bare RuAl(110), Ru atom (bonded to 4 C, and to 2 Ru and 2 Al of the surface) of intact adsorbed (benzene)(1,3-cyclohexadiene)ruthenium, coverage 1.00 per nm² by r²SCAN ΔSCF on r²SCAN+rVV10 geometries (remark: its lab check passed, but had no case like this; partly dissociated, with a bond stretched by over 18%; at best metastable, as a reacted form is lower; less sure for a transition metal in a compound) -> core-level Ru 3d5/2 binding-energy shift (relative to the substrate's own line) 0.78 eV, initial-state part of the Ru 3d5/2 shift (relative to the substrate's own line) 0.82 eV, final-state (screening) part of the Ru 3d5/2 shift (relative to the substrate's own line) -0.04 eV